DFT (PBE) predicts that Li2RhPtGa4 (R-3m) has an a-axis length of 4.334 Å, a unit cell dimension c of 21.31 Å, a ρ of 8.492 g/cm3, a mean nearest-neighbour distance of 2.631 Å and a minimum distance between any two atoms of 2.615 Å.